Calculated properties

We ran HSE06 on r²SCAN geometries on the nearest metal to an H on metal at an O vacancy holding one H (charge +1) in non-crystalline In–Ga–Zn oxide with [In]:[Ga]:[Zn] = 3:2:1 (remark: such values missed their lab check; a learned potential made the glass; some sites include a lasting rearrangement of the glass) and found that its size of the quadrupole coupling C_Q of ⁷¹Ga (mean over 13 sites where that is Ga) is 17.9 MHz, its size of the quadrupole coupling C_Q of ⁷¹Ga (lowest of 13 sites where that is Ga) is 9.7 MHz, its size of the quadrupole coupling C_Q of ⁷¹Ga (highest of 13 sites where that is Ga) is 30.4 MHz, its scatter (1σ) of the size of the quadrupole coupling C_Q of ⁷¹Ga (over 13 sites where that is Ga) is 6.8 MHz, its size of the quadrupole coupling C_Q of ⁷¹Ga (mean over the 7 sites where it's bonded to 3 O and 1 H) is 20.4 MHz and its size of the quadrupole coupling C_Q of ⁷¹Ga (mean over the 6 sites where it's bonded to 4 O and 1 H) is 15.0 MHz.